[DFT (PBEsol)] Sr2ThS3 (P-3m1): net magnetic moment = 0.00 μB per atom
[r2SCAN meta-GGA] Li2Mg2HgCd5 (R-3m): net magnetic moment = 0.00 μB per atom
[r2SCAN+rVV10] TlNdS2 (R-3m) (remark: 4f moments left out): net magnetic moment = 0.00 μB per atom
[r2SCAN+rVV10] Na2AlBS4 (P2/c): net magnetic moment = 0.00 μB per atom